Computed values

With r2SCAN+D3(BJ), we obtain for Cl substituting for C in aluminum tetraoxycarbide (space group Cmc2_1) (sublattice concentration 1/4) a calculated widest band gap in the vicinity of the Fermi level of 1.304 eV and a calculated HOMO-LUMO energy gap ΔEHL of 1.048 eV.

Calculations on Si substituting for As in As1 Bi1 Se3 (space group R3m) (sublattice concentration 1/7) with rVV10 (remark: doubtful) yield a calculated widest band gap in the vicinity of the Fermi level of 0.260 eV.

With EV93, we obtain for a neutral Si vacancy in Mg1 O4 Si1 Zn1 (space group Pmc2_1) (28-atom supercell) a calculated widest band gap in the vicinity of the Fermi level of 3.542 eV and a calculated HOMO-LUMO energy gap ΔEHL of 0.000 eV.

Calculations on ordered GaAs0.6Sb0.4 (space group Cm) with HSE06 hybrid DFT yield a calculated widest band gap in the vicinity of the Fermi level of 0.632 eV and a calculated HOMO-LUMO energy gap ΔEHL of 0.632 eV. In experiments on GaAs0.6Sb0.4 (alloy, F-43m), the band gap is 0.95 eV (298 K, E0 transition; flash-evaporated films and bulk samples, optical measurement).

Calculations on Br4 K1 Rb2 Tl1 (space group P2/m) with WC yield a calculated widest band gap in the vicinity of the Fermi level of 3.656 eV and a calculated HOMO-LUMO energy gap ΔEHL of 3.656 eV.

With CAM-B3LYP, we obtain for Te substituting for Cu (site 2 of 2) in Ba1 Cu3 O4 (space group Cmmm) (sublattice concentration 1/12) (remark: doubtful) a calculated widest band gap in the vicinity of the Fermi level of 1.751 eV, a calculated HOMO-LUMO energy gap ΔEHL of 0.000 eV, a total magnetic moment per cell of 3 μB and a maximum site-projected spin moment of 0.664 μB.

Calculations on Mg2Cd2S3Se (space group Cmmm) with r2SCAN meta-GGA yield a calculated widest band gap in the vicinity of the Fermi level of 0.509 eV and a calculated HOMO-LUMO energy gap ΔEHL of 0.509 eV.

Calculations on Li2UMo2O10 (space group P-1) with HSE06 hybrid DFT yield a calculated widest band gap in the vicinity of the Fermi level of 4.647 eV and a calculated HOMO-LUMO energy gap ΔEHL of 4.647 eV.